{"formula": "Na₂InSbIBr₅", "sg": "P1", "xc": "DFT (LDA)", "E_mix (ref. Na₂InSbI₆ and Na₂InSbBr₆, both R3) [meV per atom]": 1.990}
{"formula": "Na₂InSbI₃Br₃", "sg": "P1", "xc": "rev-vdW-DF2", "remark": "doubtful: it includes the strain energy of another functional's geometry", "E_mix (ref. Na₂InSbI₆ and Na₂InSbBr₆, both R3) [meV per atom]": 12.53}